Calculated properties

The reaction O-HfBr3* + H2O + H2O → O-HfBr2(OH)* + HBr + H2O (co-reactant's ligand exchange; following O-H* + HfBr4 → O-HfBr3* + HBr; the grafted Hf is bonded to one O and one OH of the surface) on α-cristobalite SiO2(101) with 4.9 single silanols per nm² (1.63 nm² cell) was studied in r²SCAN+rVV10 (remark: not checked against measurements), where its joint adsorption energy of the two molecules in the pre-reaction state, bound if negative equals -1.89 eV and its reaction energy with both reactants and products at infinite separation equals 0.21 eV.